DFT results

| Formula | Symmetry | System | Method | Remark | Result |
|---|---|---|---|---|---|
| 4H-carborundum | - | chlorine-for-carbon substitution complexed with a boron-for-silicon substitution (Cl_C–B_Si), most favourable atomic arrangement for each defect charge | HSE06 | not checked against measurements | transition level ε(2+/+) measured from the VBM 2.18 eV; dε(+2/+1)/dP, referenced to the VBM 5 meV/GPa; linear pressure coefficient of E_CBM − ε(+2/+1) -3 meV/GPa |
| ordered Hf₀.₅Zr₀.₅O₂ | P1̄, #2 | titanium interstitial defect (Tiᵢ), atomically ordered alloy | DD-RSH-CAM | a lower state may be missing; less sure for a partly filled d or f shell; a charge may not be stable; this method missed its lab check | acceptor ionization energy (0/-) 5.66 eV; transition level ε(0/-) measured down from the CBM 0.87 eV |
| hafnium dioxide (HfO₂) | Pca2₁, #29 | aluminum-for-hafnium substitution (Al_Hf), total spin moment of 1 μB in the 0 charge state and 0 μB in the -1 charge state | DD-r2SCAN | the same atoms are lower as another defect | acceptor ionization energy (0/-) 1.50 eV; transition level ε(0/-) measured down from the CBM 5.38 eV |
| c-elemental silicon | - | native silicon interstitial (Siᵢ), total spin moment of 1 μB in the +1 charge state and 0 μB in the 0 charge state, with a metastable structure in the 0 charge state | DD-r2SCAN | one charge is never the lowest (negative U) | transition level ε(+/0) measured from the VBM 0.69 eV; donor ionization energy (+/0) 0.46 eV |